We ran r2SCAN on r2SCAN+rVV10 geometries on one Kr atom in amorphous SiBCN with 8% H (modelled as Si28B24N54C8H10) (at one cell's bottleneck, in a ring of 5 Si, 2 B, 2 C and 5 N atoms, centred 1.85 Å from the nearest atom of the undisturbed glass, closest contact Kr to B 2.52 Å) (remark: not checked against measurements; the glass is a bond-switching model) and found that its overall permeation barrier along the optimal minimum-energy path (MEP) through the glass, referenced to the isolated gas species is 2.34 eV and its diffusion barrier (highest point on the lowest-barrier path through the glass, relative to the lowest-energy site) is 2.50 eV.

When a pair of neutral He and In atoms in vacuum (lowest electronic state found, spin-unrestricted) is calculated with scalar-relativistic r2SCAN, the ⟨S²⟩ at 1.3 Å is 0.76, the ⟨S²⟩ at 1.4 Å is 0.76, the ⟨S²⟩ at 1.5 Å is 0.76, the ⟨S²⟩ at 1.6 Å is 0.76, the ⟨S²⟩ at 1.8 Å is 0.76 and the ⟨S²⟩ at 2 Å is 0.76.

When the reaction Si-N + HF → Si-F + H-N of one molecule with one Si-N bond in amorphous SiCN:H with a hydrogen content of 39 at.% (simulation cell Si36N22C28H54) (at one 1.73 Å bond picked as typical, with the attacked Si bonded to 1 H and 3 N, and the leaving N to 3 Si at angles of 100° and 131° to the bond) is calculated with r2SCAN on r2SCAN+rVV10 geometries (remark: not checked against measurements; the glass is a bond-switching model), the initial-state energy (molecule next to the bond) referenced to the free gas and the bare glass is -0.44 eV.

When an O atom (bonded to 4 Zn at 1.89 to 2.08 Å) in amorphous indium-zinc oxide (1:3 In:Zn) (defect-free, quenched sample 2) is calculated with HSE06 on r2SCAN geometries (remark: such values missed their lab check; a learned potential made the glass), the electric quadrupole coupling constant C_Q of the O-17 nucleus is -1.93 MHz.

When the reaction As2(g) → As2* (adsorption of a growth species) on clean Ge(001)-(2×1) surface (2.56 nm² cell) is calculated with rev-vdW-DF2//r2SCAN+rVV10 (remark: not checked against measurements), the adsorption energy E_ads (negative if bound) is -2.42 eV.

When Ru(chd) adsorbed on Ru(0001) precovered with 7.5 CO per nm² (1.59 nm² cell, chd: 1,3-cyclohexadiene) is calculated with rev-vdW-DF2 (remark: this method missed its lab check on clean surfaces), the formation energy E_f with respect to solid ruthenium and gaseous CH4 and H2 is 5.75 eV.

We ran PBE0-D3(BJ)//ωB97X-D3(BJ) on the gas-phase dissociative electron attachment e⁻ + GaMe(vinyl) → GaMe + C2H3⁻ (remark: not checked against measurements) and found that its thermodynamic threshold energy at 0 K is 1.26 eV.

When the etch step *MoO2Cl + *Cl → MoO2Cl2(g) (the Mo is an adatom, and takes Cl from the terrace) on Mo(110) with 5.4 Cl per nm² on its terrace (1.12 nm² cell) is calculated with transition-state theory on r2SCAN+rVV10 (remark: not checked against measurements; the products lie above the transition state), the log10 of the rate constant of crossing the barrier in s⁻¹ from the start of the path, 25 °C is 10.6, the log10 of the rate constant of crossing the barrier in s⁻¹ from the start of the path, 250 °C is 11.5 and the log10 of the rate constant of crossing the barrier in s⁻¹ from the start of the path, 600 °C is 12.0.

We ran PBE0-D3(BJ) on the gas-phase reaction SiCp(OMe)3 → Si(OMe)3 + Cp (remark: not checked against measurements) and found that its bond dissociation enthalpy (BDE) at 298 K is 320.9 kJ mol⁻¹ and its entropy change of the reaction at 298 K and 1 bar is 199 J/(mol K).

We ran r2SCAN+rVV10 on AlCl3 adsorbed on the bare a-InGaZnO4 surface (a = amorphous) (coverage 0.86 per nm², intact) (remark: not checked against measurements; one small patch, and a learned potential made the glass) and found that its adsorption energy with respect to 1/2 Al2Cl6(g) is -3.19 eV.

When one F atom filling a single Ti vacancy 1.0 Å beneath the Si-terminated (111) facet of TiSi2 (C54) (axes a < b < c, F relaxes off the site) is calculated with RPBE on rescaled rev-vdW-DF2 geometries (remark: the same calculation in rev-vdW-DF2 missed its lab check on pure metals; the clean surface is partly reconstructed), the incorporation energy of F in place of Ti (F supplied by gaseous HF minus ½ H2, displaced atom going to crystalline Ti) is 1.48 eV and the energy of the impurity at this site relative to the same kind of site 4.7 Å deep (negative means more stable here) is -3.17 eV.

We ran DFT-HSE06 on the point defect Te_{O} in monoclinic zirconium oxide (on the O site with 3 Zr neighbours at a mean 2.09 Å, net spin 1 μB at charge +3 and 0 μB at charge +2, in a metastable form at charge +3) (remark: it has rearranged away from the named sites; one charge is never the lowest (negative U); such values missed their lab check) and found that its ΔE_rel at q = +3, initial geometry q = +2 is 0.89 eV, its Huang–Rhys factor in charge state +3, starting from the geometry of charge state +2 is 22, its effective phonon energy ħΩ in charge state +3, along the +3/+2 configuration coordinate is 32 meV, its ΔE_rel at q = +2, initial geometry q = +3 is 0.98 eV, its Huang–Rhys factor in charge state +2, starting from the geometry of charge state +3 is 24 and its effective phonon energy ħΩ in charge state +2, along the +3/+2 configuration coordinate is 33 meV.

When WF6 adsorbed on a-HfO2 with an OH site density of 6.7 sites/nm² (1.19 nm² cell) is calculated with r2SCAN+rVV10 (remark: includes a rearrangement of the surface; one patch of a glass that a learned potential made), the supercell dipole moment change due to adsorption, positive when the positive end points to the vacuum is -0.27 e Å, the zero-point energy (ZPE) contribution to the adsorption energy is 0.08 eV and the harmonic adsorption entropy at 250 °C and 1 bar is -182 J/(mol K).

When the point defect Zn_{Ti} in anatase titanium(IV) oxide (in its lowest form at each charge) is calculated with DFT-HSE06 (remark: not checked against measurements), the relaxation volume for q = -2, EF at the VBM is 5.0 Å³, the defect relaxation volume in charge state -2 at EF = E_CBM is 5.5 Å³, the change in formation energy per unit tensile biaxial strain in the (001) plane for charge state -2 with the Fermi level at the valence band maximum is -147 meV/% and the formation energy strain slope, uniaxial tension ∥ [100], q = -2, EF − E_VBM = 0 is -58 meV/%.

When ZB GaN containing 12.5% zinc and 12.5% silicon (cation basis) (stress-free, one quasi-random Ga36Zn6Si6N48 cell) is calculated with DFT (LDA) (remark: the same calculation in HSE06 missed its lab check), the calculated band gap Eg (counting any defect levels) is 1.69 eV.

We ran rev-vdW-DF2 on CH3CH2I adsorbed on the Ir(111) surface and found that its ΔE_ZPE upon adsorption is -0.01 eV, its Bader charge on the adsorbate (net) is 0.34 e, its work function change upon adsorption at one adsorbate per 1.03 nm² is -1.30 eV and its ω_max of the adsorbate (harmonic) is 3037 cm^-1.